First-principles data

## wadeite-type K2O9Si3Ti
an optimally tuned hybrid results
calculated E_gap: 6.80 eV

## LiFe2(PO4)3 (space group R-3)
r2SCAN+U results
formation energy per atom: -2.06 eV per atom

## As5Ba3WY (space group P-1, triclinic)
HSE06 results
formation energy per atom: -1.04 eV per atom

## C3Mn6Mo2 (space group P-3m1, trigonal)
r2SCAN results
crystal density: 6.80 g/cm^3
cohesive energy of the solid: 4.90 eV per atom
electronic DOS g(E_F): 0.472 per eV per atom

## KNaO6TcV (space group P4/nmm, tetragonal)
a learned potential, on a structure that the potential relaxed and DFT didn't results
volume of the MLFF-optimized structure without DFT optimization: 10.92 Å^3/atom
MLIP formation energy (MLIP-relaxed structure, no DFT relaxation): -1.971 eV per atom
MLIP energy above competing phases (MLIP-relaxed structure, no DFT relaxation): 120 meV per atom

## BaNaO5V2 (space group P4/mmm, tetragonal)
r2SCAN results
crystal density: 5.18 g/cm^3
energy above the convex hull of competing phases: 186 meV per atom
cohesive energy of the solid: 5.53 eV per atom
electronic DOS g(E_F): 0.23 per eV per atom

## Hf3Si5 (space group Cmcm, orthorhombic)
r2SCAN results
average volume per atom: 16.0 Å^3/atom

## F7InPd2 (space group P-1, triclinic)
r2SCAN results
formation energy per atom: -1.91 eV per atom